DFT results

Task: estimate the DFT (r2SCAN) result for Pb2SnHg2Te5 (R3m).
Answer: volume 31.6 Å³/atom

Q: What does DFT (r2SCAN) give for Sr4RhAg3 (R-3m)?
A: The volume is 27.8 Å³/atom.